Calculated properties

monoclinic ZrPtAs₂Cl₂ (P2/m, monoclinic), pressurized to 3 GPa by PBE+D3(BJ) -> average volume per atom 19.9 Å^3/atom
hexagonal ordered InSe₀.₅S₀.₅ (P6̄m2, hexagonal) by PBE+D3(BJ) -> shear modulus (VRH average) 15.60 GPa, Young's modulus (Voigt–Reuss–Hill average) 39.64 GPa, c11 68.49 GPa, c12 23.82 GPa, c13 13.85 GPa
In2GaAlP4 (Cm) by HSEsol -> calculated VBM–CBM gap 1.99 eV; vs experiment: Al0.25Ga0.25In0.5P (alloy, F-43m): band gap = 2.25 eV (disordered alloy, at direct-indirect crossover composition)
tetragonal MnNiAg₂ (P4/mmm, tetragonal) by GGA-PBEsol -> density of states within about 0.2 eV of the Fermi energy 0.552 states/eV per atom, ⟨v_F⟩ 3.912 10⁵ m/s, spin polarisation of the electronic states near the Fermi level -35.94 %, max. atomic spin moment m_s 3.744 Bohr magnetons